| Formula | Space group | Case | Functional | Remark | Result | measured |
|---|---|---|---|---|---|---|
| C1 Fe1 Y2 Zn1 | P4/mmm | - | DFT (r2SCAN) | - | lattice constant a 4.956 Å; lattice constant c 3.635 Å | - |
| Ga4 La1 Ni1 Rh2 | R-3m | (10-10) slab, 3.6 Å film | r2SCAN+rVV10 | - | work function 3.96 eV | - |
| As2 Ni1 Sr1 Ta1 | F222 | - | DFT (PBEsol) | - | elastic Debye temperature 230.7 K | - |
| ReO3-type AlF3 | - | Ge(Al), 1 in 16 | TM | - | net spin moment of the cell 1 μB; largest spin moment on one atom 0.464 μB | - |
| Ag1 Ca2 Y1 | P4mm | (110) slab, 10.3 Å film | optB88-vdW | - | density of states within about 0.2 eV of the Fermi level 1.207 states/eV per atom | - |
| Mo1 Se2 Te2 W1 | Cm | sheet, 3 layers | r2SCAN+D3(BJ) | - | hole mass (harmonic mean over directions) 2.268 m_e | - |
| Bi1 Ca1 | P63/mmc | (10-10) slab, 16.8 Å film | MACE-MPA-0 (machine-learned potential) | - | surface energy 0.49 J/m2 | - |
| SnSSe | C2/c | sheet, 3 layers | r2SCAN+rVV10 | - | ionization energy 6.61 eV | - |
| O1 Sr1 | P63/mmc | (10-11) slab, 11.9 Å film | DFT (r2SCAN) | - | electron affinity 2.41 eV | O1 Sr1 (Fm-3m): electron affinity 1 eV |
| Ge1 O4 V1 | I41md | (110) slab, 6.6 Å film | DFT (r2SCAN) | - | largest spin moment on one atom 1.268 μB | - |
| Rb2LiVS4 | Fddd | - | DFT (LDA) | - | calculated band gap 1.54 eV | - |
| TaSn2 | Fddd | (100) surface, 4.2 Å film | hybrid DFT (HSE06) | - | calculated band gap 0.00 eV | - |
| LaCo2SiP | I4mm | Se substituting for P, 1 in 5 | hybrid DFT (HSE06) | - | density of states within about 0.4 eV of the Fermi level 0.349 states/eV per atom; spin polarisation near the Fermi level -9.32 %; net spin moment of the cell 10.19 μB; largest spin moment on one atom 1.264 μB | - |
| rhombohedral graphite (C) | - | S(C), 1 in 64 | r2SCAN+rVV10 | doubtful: the k-mesh, or the interpolation on it, may be too coarse | lattice constant c 10.27 Å; change in volume per atom 3.607 % | - |
| Au1 Ba1 Sb1 Te3 | P21/m | - | hybrid DFT (HSE06) | - | calculated band gap 0.70 eV | - |
| Ge1 Ni3 Si2 | P21/m | Ge(Ni)× (next to 1 Ge, 4 Ni and 5 Si), 24-atom cell, from the pure elements | DFT (LDA) | doubtful: it includes the strain energy of another functional's geometry | formation energy 3.43 eV | - |
| TaW2N3 | P3m1 | neutral W vacancy (site 1 of 4), 48-atom cell, from the pure elements | DFT (r2SCAN) | - | formation energy -0.01 eV | - |
| Se1 Te2 Y3 | I4/mmm | (110) slab, 11.8 Å film | DFT (PBEsol) | - | work function 3.12 eV | - |
| Hf1 N6 Y5 | C2/m | (010) slab, 5.1 Å film | hybrid DFT (HSE06) | - | density of states within about 0.2 eV of the Fermi level 0.181 states/eV per atom | - |
| O1 Pb2 Ti6 | P-3m1 | (10-10) slab, 15.4 Å film | hybrid DFT (HSE06) | - | density of states within about 0.2 eV of the Fermi level 0.625 states/eV per atom | - |
| B4 Co1 Fe7 | Amm2 | Co(Fe)× (site 5 of 5), 36-atom cell, from the pure elements | PET-OMat-S (machine-learned potential) | - | formation energy 0.09 eV | - |
| B4 Co5 Ni7 | P1 | - | PET-OMat-S (machine-learned potential) | - | volume 9.2 Å³/atom | - |
| In2SSe2 | C2/m | sheet, 1 layer | HISS | - | calculated smallest direct gap 2.796 eV; hole mass (harmonic mean over directions) 0.347 m_e | - |
| Pt5 Ru1 | P4/mmm | (110) slab, 5.8 Å film | HSEsol | - | work function 5.66 eV | - |
| Au2 Ga2 Y1 | I4/mmm | Li(Ga), 1 in 10 | PET-OMAD-S (machine-learned potential) | - | substitution energy -0.16 eV | - |
| Bi1 Mg1 O3 | R3 | Li(Mg) (site 1 of 2), 1 in 8 | DFT (LDA) | - | calculated widest gap near the Fermi level 0.936 eV; calculated gap between filled and empty levels 0.000 eV | - |
| NiAs-type MgTe | P63/mmc | Ta(Mg), 1 in 36 | DFT (PBEsol) | - | substitution energy 3.08 eV | - |
| Co1 Ni4 Pt2 | R3m | (11-20) slab, 6.5 Å film | DFT (PBEsol) | - | net magnetic moment 0.80 μB/atom | - |
| Bi2 Ti1 | I4/mcm | (101) slab, 8.9 Å film | MVS | - | work function 4.00 eV | - |
| Zr4Ru7Si6 | Im-3m | - | DFT (r2SCAN) | - | lattice constant a 8.026 Å | - |
| CsNiC2N2Cl | I4/mmm | - | DFT (PBEsol) | - | largest spin moment on one atom 1.446 μB | - |
| Cu1 Ga3 Ir4 La2 | P-4m2 | Ga(Ir)× (site 1 of 3), 30-atom cell, from the pure elements | DFT (PBEsol) | - | formation energy 0.51 eV | - |